With transition-state theory on RPBE//r2SCAN+rVV10, we obtain for the etch step (*Ge)2(*GeH)Ge(NH2) + HF(g) → (*Ge)2GeF(NH2) + *GeH2 (HF breaking the Ge-Ge dimer bond) on dimerized Ge(100)-(2×1) with one terminal Ge-H bond per dimer atom (periodic slab with a lateral area of 1.28 nm²) (remark: r2SCAN+rVV10 missed its lab check on barriers; a higher saddle may lie on the way) a decadic logarithm of the barrier-crossing frequency per vacant site in s⁻¹ from the gas at 1 Torr and 250 °C of -7.0, a decadic logarithm of the barrier-crossing frequency per vacant site in s⁻¹ from the gas at 1 Torr and 600 °C of -2.8, a log10 k (k in s⁻¹, reaction from the adsorbed state, 25 °C) of -10.8, a log10 k (k in s⁻¹, reaction from the adsorbed state, 250 °C) of -0.4 and a log10 k (k in s⁻¹, reaction from the adsorbed state, 600 °C) of 5.2.
Calculations on the etch step (*GeH)(*Si)2Si(OH) + HF(g) → (*Si)2SiF(OH) + *GeH2 (HF breaking the Si-Ge dimer bond) on Si0.5Ge0.5(100) with an Si-OH and an Ge-H end to every dimer, on alternate sides of the row (site Si initially bonded to O (1.66 Å), Si (2.35 Å), Si (2.37 Å) and Ge (2.47 Å), 1.22 nm² cell) with transition-state theory on r2SCAN+rVV10 (remark: this method missed its lab check on barriers; one random arrangement of the alloy) yield a common logarithm of the reaction frequency per free site in s⁻¹ at 250 °C, gas supplied at 1 Torr of -5.6, a common logarithm of the reaction frequency per free site in s⁻¹ at 600 °C, gas supplied at 1 Torr of -2.1, a log10 of the surface reaction rate constant in s⁻¹ at 25 °C, from the adsorbed state of -13.2, a log10 of the surface reaction rate constant in s⁻¹ at 250 °C, from the adsorbed state of -2.0 and a log10 of the surface reaction rate constant in s⁻¹ at 600 °C, from the adsorbed state of 4.0.
With transition-state theory on HSE06-D3(BJ)//r2SCAN+rVV10 with a ωB97M-V cluster correction, we obtain for the reaction O-WCl5* + H2O → O-WCl4(OH)* + HCl (co-reactant's ligand exchange; following O-H* + WCl6 → O-WCl5* + HCl; the grafted W is bonded to one O of the surface) on (101) face of α-cristobalite (SiO2) bearing 4.9 single silanols (≡Si–OH) per square nanometre (periodic cell with a 1.63 nm² cross section) (remark: r2SCAN+rVV10 missed its lab check on barriers) a log10 of the number of barrier crossings per second per free site from the gas at 1 Torr and 100 °C of -6.1, a log10 of the number of barrier crossings per second per free site from the gas at 1 Torr and 200 °C of -4.5, a log10 of the number of barrier crossings per second per free site from the gas at 1 Torr and 300 °C of -3.4, a log10 of the number of barrier crossings per second per free site from the gas at 1 Torr and 400 °C of -2.7, a base-10 logarithm of the forward reaction rate constant (s⁻¹) from the adsorbed complex at 100 °C of -4.7 and a base-10 logarithm of the forward reaction rate constant (s⁻¹) from the adsorbed complex at 200 °C of -1.1.
Calculations on the etch step (*Si)3Si(CH3) + HCl(g) → (*Si)3SiCl + CH4(g) (HCl replacing CH3) on Si(111), with one CH3 on each top Si atom (1.15 nm² cell) with transition-state theory on RPBE//r2SCAN+rVV10 (remark: r2SCAN+rVV10 missed its lab check on barriers; a lower path may exist) yield a decadic logarithm of the barrier-crossing frequency per vacant site in s⁻¹ from the gas at 1 Torr and 25 °C of -45.3, a decadic logarithm of the barrier-crossing frequency per vacant site in s⁻¹ from the gas at 1 Torr and 250 °C of -24.2 and a decadic logarithm of the barrier-crossing frequency per vacant site in s⁻¹ from the gas at 1 Torr and 600 °C of -13.0.
With transition-state theory on RPBE//r2SCAN+rVV10, we obtain for the reaction AsH3(g) + Cl* → AsH2* + HCl(g) (exchange with a surface group; the two bonds swap partners) at a surface Sn atom next to Ge on Cl-covered Ge(001)-2×1 (2.56 nm² cell) (remark: not checked against measurements) a log10 of the number of barrier crossings per second per free site from the gas at 1 Torr, 300 °C of -11.2, a log10 of the number of barrier crossings per second per free site from the gas at 1 Torr, 400 °C of -9.2 and a log10 of the number of barrier crossings per second per free site from the gas at 1 Torr, 500 °C of -7.7.
Calculations on the reaction N-SiH2(NEt2)* + NH2 → N-SiH2(NH2)* + NEt2 (ligand's substitution by a radical; following N-H* + SiH2(NEt2)2 → N-SiH2(NEt2)* + HNEt2; the grafted Si is bonded to one NH of the surface) on β-Si3N4(0001) with 6.0 NH2 and 6.0 NH per nm² (1.50 nm² cell) with transition-state theory on HSE06-D3(BJ)//r2SCAN+rVV10 (remark: not checked against measurements) yield a log10 of the number of barrier crossings per second per free site from the gas at 1 Torr, 100 °C of 1.0, a log10 of the number of barrier crossings per second per free site from the gas at 1 Torr, 200 °C of 1.2, a log10 of the number of barrier crossings per second per free site from the gas at 1 Torr, 300 °C of 1.3, a log10 of the number of barrier crossings per second per free site from the gas at 1 Torr, 400 °C of 1.4, a log10 kIS→TS (k in s⁻¹, IS = start of the path) at 100 °C of 7.4 and a log10 kIS→TS (k in s⁻¹, IS = start of the path) at 200 °C of 8.2.
With transition-state theory on r2SCAN+rVV10, we obtain for the etch step *AlCl + HCl(g) → *AlCl-Cl + H (on 1 O) (HCl splitting its H-Cl bond) on chlorinated (0001) surface of α-Al2O3 bearing 5.1 terminal chlorine atoms and 5.1 bridging OH groups per square nanometer (periodic slab with a lateral area of 1.37 nm²) (remark: not checked against measurements; a lower path may exist) a decadic logarithm of the barrier-crossing frequency per vacant site in s⁻¹ from the gas at 1 Torr and 25 °C of -6.3, a decadic logarithm of the barrier-crossing frequency per vacant site in s⁻¹ from the gas at 1 Torr and 250 °C of -2.8, a decadic logarithm of the barrier-crossing frequency per vacant site in s⁻¹ from the gas at 1 Torr and 600 °C of -0.8, a log10 k (k in s⁻¹, reaction from the adsorbed state, 25 °C) of 0.9 and a log10 k (k in s⁻¹, reaction from the adsorbed state, 250 °C) of 5.6.
Calculations on the etch step *Ga + *OH + HBr(g) → *Ga-Br + H2O(g) (HBr turning OH into H2O) on GaN(0001) with OH (θ = 0.75) and H2O (θ = 0.25) coadsorbed on separate surface Ga atoms (lateral cell area of 1.05 nm²) with transition-state theory on HSE06-D3(BJ)//r2SCAN+rVV10 (remark: not checked against measurements; a higher saddle may lie on the way; other bonds change too; the polar slab has an unscreened field; the products lie above the transition state; the saddle covers only a later part of the step; the saddle may be that of another motion; the surface is metastable, as it has a lower form) yield a common logarithm of the reaction frequency per free site in s⁻¹ at 600 °C, gas supplied at 1 Torr of 4.4, a common logarithm of k in s⁻¹ from the starting state of the path, 25 °C of 7.2, a common logarithm of k in s⁻¹ from the starting state of the path, 250 °C of 9.3 and a common logarithm of k in s⁻¹ from the starting state of the path, 600 °C of 10.5.
With transition-state theory on RPBE//r2SCAN+rVV10, we obtain for the reaction NH3(g) → NH2* + H* (dissociative adsorption) at two neighbouring top atoms (bare C and bare C) on otherwise H-covered diamond(111) (0.88 nm² cell) (remark: r2SCAN+rVV10 missed its lab check on barriers; a spin crossing wasn't calculated; a structure isn't fully relaxed; its electronic state is in doubt) a log10 of the number of barrier crossings per second per free site from the gas at 1 Torr, 700 °C of 0.6, a log10 of the number of barrier crossings per second per free site from the gas at 1 Torr, 900 °C of 1.2 and a log10 of the number of barrier crossings per second per free site from the gas at 1 Torr, 1100 °C of 1.7.
Calculations on the reaction O-Zr(NMe2)3* + H2O → O-Zr(NMe2)2(OH)* + HNMe2 (co-reactant's ligand exchange; following O-H* + Zr(NMe2)4 → O-Zr(NMe2)3* + HNMe2; the grafted Zr is bonded to two O of the surface) on hydroxylated m-HfO2(-111) with 2.3 terminal and 2.3 bridging OH groups per nm² (1.31 nm² slab cell) with transition-state theory on ωB97M-V//r2SCAN+rVV10 (remark: r2SCAN+rVV10 missed its lab check on barriers; the barrier may be largely the molecule's release from another site) yield a log10 of the number of barrier crossings per second per free site from the gas at 1 Torr, 300 °C of 0.3, a log10 of the number of barrier crossings per second per free site from the gas at 1 Torr, 400 °C of 0.5, a log10 of the surface reaction rate constant in s⁻¹, starting from the adsorbed state, at 100 °C of -6.2, a log10 of the surface reaction rate constant in s⁻¹, starting from the adsorbed state, at 200 °C of -2.2, a log10 of the surface reaction rate constant in s⁻¹, starting from the adsorbed state, at 300 °C of 0.4 and a log10 of the surface reaction rate constant in s⁻¹, starting from the adsorbed state, at 400 °C of 2.3.
With transition-state theory on r2SCAN+rVV10, we obtain for the reaction HCl(g) → Cl* + H* (dissociative adsorption) at two atoms of one trimer (bare As and bare As) on clean GaAs(111)B-2×2 (1.66 nm² cell) (remark: this method missed its lab check on barriers; a lower path may exist) a log10 of the number of barrier crossings per second per free site from the gas at 1 Torr, 400 °C of -4.8, a log10 of the number of barrier crossings per second per free site from the gas at 1 Torr, 550 °C of -3.2, a log10 of the number of barrier crossings per second per free site from the gas at 1 Torr, 700 °C of -2.2, a log10 of the surface reaction rate constant in s⁻¹, starting from the adsorbed state, at 400 °C of 2.2, a log10 of the surface reaction rate constant in s⁻¹, starting from the adsorbed state, at 550 °C of 4.1 and a log10 of the surface reaction rate constant in s⁻¹, starting from the adsorbed state, at 700 °C of 5.4.
With transition-state theory on ωB97M-V//r2SCAN+rVV10, we obtain for the ligand transfer F* + HCOOH → HCOO* + HF, which hands HCOO to a top La atom (originally bonded to 9 F) on LaF3(0001) (1.33 nm² cell) (remark: r2SCAN+rVV10 missed its lab check on barriers; a lower path may exist; the products lie above the transition state; the saddle may be that of another motion) a common logarithm of the reaction frequency per free site in s⁻¹ at 350 °C, gas supplied at 1 Torr of 4.3, a log10 of the surface reaction rate constant in s⁻¹ at 150 °C, from the adsorbed state of 6.6, a log10 of the surface reaction rate constant in s⁻¹ at 250 °C, from the adsorbed state of 7.7 and a log10 of the surface reaction rate constant in s⁻¹ at 350 °C, from the adsorbed state of 8.4.
With transition-state theory on rev-vdW-DF2//r2SCAN+rVV10, we obtain for the reaction CH4(g) → CH3* + H* (dissociative adsorption; CH3 goes to the In rest atom and H to the In adatom) at an adatom and the nearest rest atom (bare In and bare In) on InN (0001) surface, 2×2, In adatoms, otherwise adsorbate-free (1.30 nm² slab cell) (remark: r2SCAN+rVV10 missed its lab check on barriers; its electronic state is in doubt; the path was followed in a higher electronic state) a log10 of the number of barrier crossings per second per free site from the gas at 1 Torr, 400 °C of -7.4, a log10 of the number of barrier crossings per second per free site from the gas at 1 Torr, 550 °C of -5.4 and a log10 of the number of barrier crossings per second per free site from the gas at 1 Torr, 700 °C of -4.0.
Calculations on the etch step HF(g) → F (on 3 Ni) + H (on 3 Ni) (HF breaking its H-F bond) on clean Ni(111) surface (lateral cell area of 0.83 nm²) with transition-state theory on rev-vdW-DF2//r2SCAN+rVV10 (remark: not checked against measurements) yield a common logarithm of the reaction frequency per free site in s⁻¹ at 25 °C, gas supplied at 1 Torr of -1.2, a common logarithm of the reaction frequency per free site in s⁻¹ at 250 °C, gas supplied at 1 Torr of 0.8, a common logarithm of the reaction frequency per free site in s⁻¹ at 600 °C, gas supplied at 1 Torr of 2.0 and a log10 of the surface reaction rate constant in s⁻¹ at 25 °C, from the adsorbed state of 5.9.